Computed values

Task: estimate the sX-LDA result for ordered Ag2CdSiSe3.5S0.5 in Pm (remark: doubtful: it includes the strain energy of another functional's geometry).
Answer: mixing enthalpy with respect to Pmn21 Ag2CdSiS4 and Pmn21 Ag2CdSiSe4 -0.928 meV atom⁻¹

Task: estimate the LAK result for ordered Ag2CdSiSe0.5S3.5 in Pm (remark: doubtful: it includes the strain energy of another functional's geometry).
Answer: mixing enthalpy with respect to Pmn21 Ag2CdSiS4 and Pmn21 Ag2CdSiSe4 3.888 meV atom⁻¹